DFT results

gaseous CoCl2Br⁻, quartet, anion of: bromodichlorocobalt | ωB97X-D3(BJ) | vibrational zero-point energy 0.075 eV
diamond cubic silicon (space group Fd-3m), sulfur on a lattice site, defect charge of +2 | DFT (r2SCAN) | distance between S and its 4 nearest Si neighbours 2.43 Å | stretching force constant between sulfur and each of its 4 nearest silicon atoms 1.3 eV/Å²